Computed values

crystal & space group & method & result \\
\hline
Mg3PtIn3 & P63/mmc & DFT (r2SCAN) & mean atomic volume 21.1 Å³/atom \\
NaCd$_{2}$Zn$_{2}$P$_{3}$ & R$\bar{3}$m, No. 166 & DFT (r2SCAN) & r2SCAN band gap without spin-orbit coupling 0.71 eV \\
Rb$_{2}$KPaF$_{8}$ & I$\bar{4}$m2, No. 119 & DFT (r2SCAN) & EFG V$_{zz}$ (K) -0.68 ×10²¹ V/m²; EFG asymmetry parameter η at the K site 0.00; absolute value of eQV_zz/h at the potassium nucleus 0.989 MHz; highest pure quadrupole resonance frequency of potassium 0.495 MHz; EFG V$_{zz}$ (Pa) -0.54 ×10²¹ V/m²; EFG asymmetry parameter η at the Pa site 0.00 \\
K$_{6}$MgH$_{8}$ & Fm$\bar{3}$m, No. 225 & DFT (r2SCAN) & closest Mg–H contact distance 2.09 Å; closest K–H contact distance 2.70 Å \\